Calculated properties

At the r2SCAN on HSE06 geometries level, the fluorine–vacancy complex (F_O–Va_Si) in sinoite (disilicon dinitride oxide) (charge -1, spin 1, about C1 symmetry, nucleus: N with 2 Si at 1.68 to 1.69 Å, with the most spin) shows a ¹⁴N quadrupole coupling constant e²qQ/h of 5.07 MHz and a site spin magnetisation (Voronoi-cell integration) of 0.765 electrons. According to scalar-relativistic r2SCAN, an isolated pair of neutral Ba and Bi atoms (lowest electronic state found, the interaction energy over the bare nuclei's repulsion) (remark: not checked against measurements) has a screening function at r = 0.9 Å of 0.00841, a screening function at r = 1 Å of 0.00602 and a screening function at r = 1.1 Å of 0.00437. At the DFT (PBEsol) level, tetragonal (P42/nmc) Hf0.5Zr0.5O2 with Si on 6.25% of the cation sites (clamped to the polar phase's (111) plane at -1% biaxial strain, in its own lowest orientation, one quasi-random Hf15Zr15Si2O64 cell) (remark: not checked against measurements; the tetragonal cell is distorted, and is tetragonal only on average) shows a minimum pseudocubic lattice parameter of 5.053 angstrom, a middle pseudocubic lattice parameter of 5.076 angstrom and a max(a_pc, b_pc, c_pc) of 5.205 angstrom. At the r2SCAN + Boltzmann transport level, CsCl-type RhAl(110) under a thin melt-quenched TaN layer (layer of 44 atoms per nm², mean of 2 samples, 100 Å² surface cell) (remark: this method missed its lab check on pure metals; a learned potential made the layer; a wider cell would probably scatter more) shows a 1 − p, with p the Fuchs specularity parameter (0 for specular reflection) of 0.526, a one surface's contribution to (ρ − ρ_0)d in a thick film, averaged over all current directions of 14.88 μΩ cm nm, a resistivity size-effect coefficient per surface, Δρ × t, thick-film limit, transport along [001] of 17.98 μΩ cm nm and a resistivity size-effect coefficient per surface, Δρ × t, thick-film limit, transport along [1-10] of 11.83 μΩ cm nm. According to r2SCAN-D4//ωB97X-D3(BJ), the gas-phase dissociative electron attachment e⁻ + SMe → CH3⁻ + S (parent molecule: methanethiyl radical) (remark: not checked against measurements) has an E_th (thermochemical, 0 K) of 3.18 eV. At the DFT (r2SCAN) level, an O atom (of a hydroxyl; neighbours Zn at 1.98 Å (which has 4 O), Zn at 2.04 Å (4 O); H at 0.968 Å; 0.97 Å from the defect) at an O vacancy holding two H (charge +2; as one H on metal and a hydroxyl; the missing O was bonded to 2 Ga and 1 Zn; nearest metals Ga at 1.4 Å, Zn at 1.9 Å, Ga at 2.3 Å, Zn at 3.6 Å and Zn at 3.6 Å) in Ga-Zn-O in the amorphous phase (Ga:Zn at. ratio 1:5) (remark: such values missed their lab check; a learned potential made the glass; includes a lasting rearrangement of the glass) shows an oxygen-17 quadrupolar coupling C_Q of -6.12 MHz and an asymmetry parameter η of the electric field gradient tensor of 0.37. According to LC-ωPBE-D3(BJ)/SMD//B3LYP-D4, the aqueous cleavage of the W-O bond of WO2(OH)-OWO2OH (a cluster model of WO3) by H2SO4 (3 further explicit waters, etchant at 1 mol/L, its parts already together, a path on which the metal first binds the new group) (remark: this method missed its lab check; includes the metal's uptake of water; the metal may hold too few waters; forms with a further bridge, which can be much lower, were left out) has a ΔG(separated reactants → reactant complex) at 25 °C of -6.4 kJ/mol, a Gibbs free energy of the first transition state (W-O bond formation) relative to the separated reactants at 25 °C of 5.7 kJ/mol, a relative free energy ΔG of IM1 at 25 °C (bond still intact, new ligand other than water at the metal centre, separated reactants taken as zero) of -29.2 kJ/mol, a Gibbs energy of the W–O bond-forming transition state (TS2) at 25 °C measured from the reactants at infinite separation of -6.0 kJ/mol, a ΔG(IM2) relative to isolated reactants (bond unbroken, new metal-bound group other than H₂O, T = 25 °C) of -15.9 kJ/mol and a Gibbs energy ΔG of the W–O bond-breaking transition state TS3 at 25 °C referenced to infinitely separated reactants of 20.6 kJ/mol. At the rev-vdW-DF2 level, an ordered monolayer of the aminosilane C8H21NSi (O-H* + R-SiMe2(NMe2) → O-SiMe2R* + HNMe2, R = butyl) on α-cristobalite SiO2(101) (4.9 single silanols/nm²) (2.45 × 10¹⁴ molecules/cm², 2 per cell) (remark: not checked against measurements) shows an average reaction energy per adsorbate (uncoated surface and gas as reference, negative = favourable) of -1.04 eV and a monolayer formation energy per unit area from the uncoated surface and the gas (negative if favourable) of -2.5 eV/nm². According to scalar-relativistic MP2, an isolated neutral Ga–Br atom pair (energy: CM frame, scattering: classical, potential: repulsive part, state: lowest found) (remark: not checked against measurements) has a transport cross section at 100 eV of 3.92 Å², a transport cross section at 300 eV of 2.43 Å², a transport cross section at 1000 eV of 1.37 Å² and a transport cross section at 3000 eV of 0.710 Å². According to r2SCAN+rVV10, wurtzite GaN with 16.7% Y on the cation sublattice (stress-free, single Ga40Y8N48 special quasirandom structure, collective polarization reversal through the hexagonal-BN-like intermediate) has a spontaneous polarization P_s (half the switched charge along c) of 120.6 μC/cm2, an average anion displacement relative to the cations of 1.234 angstrom and a path-averaged Z* per anion of -2.99 e. At the ωB97M-V//ωB97X-D3(BJ) level, the gas-phase dissociative ionization e⁻ + 4-NCC6H4NH2 → C6H6N (SMILES Nc1cc[c]cc1) + CN⁺ + 2 e⁻ (parent molecule: 4-aminobenzonitrile) shows an E_th (thermochemical, 0 K) of 20.04 eV. According to rev-vdW-DF2, the dissociation of adsorbed CHCN into adsorbed CH and CN on the Al-terminated RuAl(100) surface (remark: not checked against measurements) has a surface reaction energy ΔE, each adsorbate in its own cell of 1.07 eV.